Calculated properties

crystal & symmetry & system & theory & remark & result \\
\hline
rhombohedral AgBiSe2 & R-3m & -1.5% uniaxial strain along [0001] & MACE-MPA-0 (machine-learned potential) & - & energy relative to the unstrained cell 0.742 meV/atom; uniaxial stress, positive in tension -0.621 GPa \\
ordered Mg$_{0.25}$Zn$_{0.5}$Hg$_{0.25}$Se & #25 & +1% biaxial strain in the (001) plane, other dimensions held & MACE-MPA-0 (machine-learned potential) & - & energy relative to the unstrained cell 1.630 meV/atom; mean in-plane stress, positive in tension 0.973 GPa \\
AlMgSe$_{2}$I & #10 & +3.6% shear strain between [001] and [010] & PET-MAD-S 1.6 (machine-learned potential) & - & energy relative to the unstrained cell 1.485 meV/atom; shear stress 0.477 GPa \\
ordered NiSi$_{0.25}$Ge$_{0.75}$ & #6 & +2% biaxial strain in the (010) plane & MACE-MPA-0 (machine-learned potential) & - & energy relative to the unstrained cell 3.660 meV/atom; mean in-plane stress, positive in tension 2.208 GPa \\
ZnCd$_{6}$S$_{7}$ & #119 & -1% biaxial strain in the (110) plane & Stillinger-Weber (force field) & - & energy relative to the unstrained cell 1.800 meV/atom; mean in-plane stress, positive in tension -1.223 GPa \\
Zn$_{3}$S$_{2}$Te & #119 & -1.5% biaxial strain in the (001) plane & SevenNet-0 (machine-learned potential) & - & energy relative to the unstrained cell 2.237 meV/atom; mean in-plane stress, positive in tension -1.042 GPa \\
ordered Cd$_{0.6}$Hg$_{0.2}$Mg$_{0.1}$Zn$_{0.1}$Te & #6 & +2% biaxial strain in the (001) plane & PET-MAD-S 1.6 (machine-learned potential) & - & energy relative to the unstrained cell 5.608 meV/atom; mean in-plane stress, positive in tension 1.294 GPa \\
ordered W$_{0.5}$Mo$_{0.5}$S$_{1.5}$Se$_{0.5}$ & #8 & +6.75% shear strain between [001] and [010] & PBE+D3(BJ) & - & energy relative to the unstrained cell 22.67 meV/atom; shear stress 5.959 GPa \\
ScVMo2 & P2/m & -1.5% biaxial strain in the (010) plane & PET-MAD-S 1.6 (machine-learned potential) & - & energy relative to the unstrained cell 4.952 meV/atom; mean in-plane stress, positive in tension -3.345 GPa \\
ordered In$_{0.75}$Ga$_{0.25}$P & #38 & +2.25% shear strain between [100] and [010] & MACE-MPA-0 (machine-learned potential) & - & energy relative to the unstrained cell 0.794 meV/atom; shear stress 0.450 GPa \\
Ti$_{2}$LaKO$_{6}$ & #38 & -0.5% biaxial strain in the (001) plane & PBEsol & - & energy relative to the unstrained cell 0.730 meV/atom; mean in-plane stress, positive in tension -1.976 GPa \\
PtZrSe$_{4}$ & #10 & +1.5% uniaxial strain along [100] & PBE+D3(BJ) & - & energy relative to the unstrained cell 0.557 meV/atom; uniaxial stress, positive in tension 0.558 GPa \\
Ga$_{2}$Ni$_{9}$Nb & #123 & +2% biaxial strain in the (001) plane & PBEsol & - & energy relative to the unstrained cell 6.004 meV/atom; mean in-plane stress, positive in tension 4.341 GPa \\
GeSiO4 & Cmmm & +0.8% biaxial strain in the (001) plane & rigid-ion Morse (force field) & - & energy relative to the unstrained cell 1.619 meV/atom; mean in-plane stress, positive in tension 3.578 GPa \\
ordered Hf$_{0.25}$Zr$_{0.25}$Ti$_{0.5}$Si & #6 & +1.5% biaxial strain in the (010) plane & SevenNet-l3i5 (machine-learned potential) & - & energy relative to the unstrained cell 5.062 meV/atom; mean in-plane stress, positive in tension 3.209 GPa \\
Ruddlesden-Popper Zr$_{2}$Ba$_{3}$S$_{7}$ & #139 & -2.4% biaxial strain in the (001) plane & PBE & - & energy relative to the unstrained cell 14.07 meV/atom; mean in-plane stress, positive in tension -3.675 GPa \\
TiW & Pm-3m & -2.4% uniaxial strain along [111] & EAM (force field) & - & energy relative to the unstrained cell 10.36 meV/atom; uniaxial stress, positive in tension -8.594 GPa \\
Ba$_{5}$P$_{4}$ & #62 & +1.6% uniaxial strain along [001] & CHGNet 0.3.0+D3(BJ) (machine-learned potential) & doubtful & energy relative to the unstrained cell 0.499 meV/atom; uniaxial stress, positive in tension 0.316 GPa \\
ordered W$_{0.5}$Mo$_{0.5}$S$_{0.5}$Se$_{1.5}$ & #156 & -1.6% uniaxial strain along [11-20] & GFN1-xTB (tight binding) & - & energy relative to the unstrained cell 2.407 meV/atom; uniaxial stress, positive in tension -2.624 GPa \\
ordered In$_{0.5}$Ga$_{0.5}$P & #156 & +1.6% biaxial strain in the (0001) plane, other dimensions held & PET-OMat-S (machine-learned potential) & - & energy relative to the unstrained cell 5.867 meV/atom; mean in-plane stress, positive in tension 2.377 GPa \\
B$_{2}$NP & #8 & -1.2% uniaxial strain along [001] & SevenNet-0+D3(BJ) (machine-learned potential) & - & energy relative to the unstrained cell 1.085 meV/atom; uniaxial stress, positive in tension -3.086 GPa \\
Ge$_{2}$Si & #156 & +2% uniaxial strain along [11-20], other dimensions held & PET-OMAD-S (machine-learned potential) & - & energy relative to the unstrained cell 3.427 meV/atom; uniaxial stress, positive in tension 2.533 GPa \\
ordered Zr$_{0.5}$Ti$_{0.5}$Si & #31 & -1.5% uniaxial strain along [010] & r2SCAN & - & energy relative to the unstrained cell 2.223 meV/atom; uniaxial stress, positive in tension -2.839 GPa \\
anatase-type ZrO$_{2}$ & - & +1.5% biaxial strain in the (001) plane & PBE & - & energy relative to the unstrained cell 4.899 meV/atom; mean in-plane stress, positive in tension 3.644 GPa \\